With DFT-PBE, we obtain for the (110) surface of Ga2SbBi (I-42d) (6.7 Å film) a surface energy of 0.40 J/m2.